DFT results

Task: estimate the r²SCAN+rVV10 result for a neutral Cu vacancy in Sn2CuNi in Pmma, #51 (relative to the pure elements, supercell of 32 atoms).
Answer: formation enthalpy 0.74 eV

Task: estimate the MS0 result for a neutral Ta-on-Si antisite (next to 1 Nb, 5 Si, 1 Ta and 3 W) in TaNbWSi6 in Fmm2 (27-atom cell, from the pure elements) (remark: doubtful: it includes the strain energy of another functional's geometry).
Answer: formation enthalpy 1.60 eV

Q: What does DFT (LDA) give for a neutral Zn vacancy in ZnCs4As2 in R-3m, #166 (relative to the pure elements, supercell of 28 atoms) (remark: doubtful: it includes the strain energy of another functional's geometry)?
A: The formation enthalpy is 1.73 eV.

Q: What does DFT-r2SCAN give for a neutral In vacancy (8-fold site) in Ca3Zn8In3 in C2/m (28-atom cell, from the pure elements)?
A: The formation enthalpy is 1.38 eV.

Q: What does r²SCAN+SOC give for neutral Li at an interstitial site in ordered Ge0.5Si3Sn0.5C3 in Cm, #8 (relative to the pure elements, supercell of 42 atoms) (remark: doubtful: it includes the strain energy of another functional's geometry)?
A: The formation enthalpy is 1.42 eV.

Task: estimate the DFT (LDA) result for a neutral In vacancy (site 2 of 2) in ordered Sc0.375In0.25Al0.375N in P3m1, #156 (relative to the pure elements, supercell of 48 atoms) (remark: doubtful: it includes the strain energy of another functional's geometry).
Answer: formation enthalpy 6.69 eV

Q: What does SevenNet-l3i5 (machine-learned potential) give for a neutral F vacancy (3-fold site) in K3SiF7 in P4/mbm, #127 (relative to the pure elements, supercell of 44 atoms)?
A: The formation enthalpy is 4.64 eV.

Q: What does DFT-HSE06 give for a neutral Ge vacancy in ZnCu2GeS2Te2 in Fmm2, #42 (relative to the pure elements, supercell of 32 atoms) (remark: doubtful: it includes the strain energy of another functional's geometry)?
A: The formation enthalpy is 2.73 eV.

Task: estimate the DFT-r2SCAN result for neutral C at an interstitial site in AgAu5 in P4/mmm, #123 (Ag-rich environment, 24 atoms per supercell).
Answer: formation enthalpy 4.43 eV

Q: What does SevenNet-l3i5 (machine-learned potential) give for a neutral Ta vacancy in Mo2W3Ta2 in C2/m, #12 (relative to the pure elements, supercell of 28 atoms)?
A: The formation enthalpy is 3.08 eV.

Q: What does DFT-HSE06 give for a neutral Ga-on-Al antisite defect (site 1 of 2) in Al2GaN3 in C2/m, #12 (relative to the pure elements, supercell of 48 atoms)?
A: The formation enthalpy is 2.66 eV.

Q: What does HSE06+D3(BJ) give for a neutral Mo vacancy in NbMo2TiS8 in Imm2, #44 (relative to the pure elements, supercell of 24 atoms) (remark: doubtful: it includes the strain energy of another functional's geometry)?
A: The formation enthalpy is 6.81 eV.

Q: What does DFT-r2SCAN give for a neutral Ge vacancy (site 9 of 9) in ordered Sn0.375Ge0.5625Si0.0625 in Cm, #8 (relative to the pure elements, supercell of 32 atoms) (remark: doubtful: a label or description may not fit the structure that was computed)?
A: The formation enthalpy is 1.92 eV.

Q: What does SCAN+rVV10 give for neutral O at an interstitial site in VTa3N4 in P-6m2, #187 (relative to the pure elements, supercell of 32 atoms) (remark: doubtful: it includes the strain energy of another functional's geometry)?
A: The formation enthalpy is 4.61 eV.

Task: estimate the r²SCAN+rVV10 result for a neutral Pb vacancy in Pb2HgS2I2 in C2/m (35-atom cell, from the pure elements).
Answer: formation enthalpy 3.89 eV

Q: What does r²SCAN+D3(BJ)-ATM give for a neutral Ge-on-Pt antisite defect (site 2 of 5) in Pt12Mg3Ge in P4/mmm, #123 (relative to the pure elements, supercell of 32 atoms)?
A: The formation enthalpy is 0.76 eV.

Task: estimate the MACE-MPA-0 (machine-learned potential) result for a neutral Cd vacancy (4-fold site) in Cd2OS in Cmc2_1, #36 (relative to the pure elements, supercell of 32 atoms).
Answer: formation enthalpy 3.25 eV

Task: estimate the DFT-r2SCAN result for a neutral Al-on-Y antisite defect in CsCl-type AlY (Al-rich environment, 32 atoms per supercell).
Answer: formation enthalpy 0.28 eV

Task: estimate the DFT-r2SCAN result for a neutral Sc-on-Rh antisite defect (14-fold site) in CuRh4Sc3 in R-3m, #166 (relative to the pure elements, supercell of 32 atoms).
Answer: formation enthalpy 1.80 eV

Task: estimate the MS2 result for a neutral Mg-on-Zn antisite defect in ordered Mg0.875Zn0.125 in P-6m2, #187 (Zn-rich environment, 48 atoms per supercell) (remark: doubtful: it includes the strain energy of another functional's geometry).
Answer: formation enthalpy -0.02 eV

Q: What does DFT-HSE06 give for a neutral W-on-Co antisite defect (next to 4 Al, 4 Co and 4 W) in Al3Co3WTi in P-4m2, #115 (relative to the pure elements, supercell of 32 atoms) (remark: doubtful: it includes the strain energy of another functional's geometry)?
A: The formation enthalpy is 1.09 eV.

Task: estimate the PET-OMAD-S (machine-learned potential) result for a neutral Al interstitial in Y2Ni3AlSi4 in P-4m2 (30-atom cell, from the pure elements).
Answer: formation enthalpy 2.90 eV

Q: What does DFT-r2SCAN give for a neutral Ti vacancy in TiAl2 in Pmmn (24-atom cell, Al-rich)?
A: The formation enthalpy is 1.79 eV.

Task: estimate the DFT-PBEsol result for a neutral Sc-on-Sb antisite defect in CoSc4Sb in C2/c, #15 (relative to the pure elements, supercell of 24 atoms).
Answer: formation enthalpy 3.18 eV